Computed values

α-quartz silica(0001) (9.1 Å slab) was studied in PET-MAD-S 1.6 (machine-learned potential), where its surface energy γ equals 2.54 J/m2. As measured, SiO2 (quartz, P3121) has a mean surface energy of 0.78 J/m² (powder). Hg2Cd3SeTe4(100) (I-4m2) (4.6 Å slab) was studied in r2SCAN (remark: doubtful: it includes the strain energy of another functional's geometry), where its surface energy γ equals 0.20 J/m2.